Within HSE06 on r2SCAN geometries, an H atom (neighbours Zn at 1.74 Å (which has 4 O); nearest O at 2.22 and 2.39 Å) with the most spin in its sphere at interstitial H (charge 0; as H on metal; nearest metals Zn at 1.7 Å, Zn at 2.3 Å, Zn at 2.9 Å, Ga at 3.1 Å and In at 3.4 Å) in low-density a-InGaZnO4 (ρ = 5.24 g/cm³) (remark: a learned potential made the glass; this form is never the stable one in HSE06) is found to have an isotropic ¹H HFCC of 1105 MHz, a smallest-magnitude principal value of the ¹H hyperfine tensor of 1102 MHz, a ¹H A-tensor principal value (middle by absolute value) of 1106 MHz and a largest-magnitude principal value of the ¹H hyperfine tensor of 1107 MHz.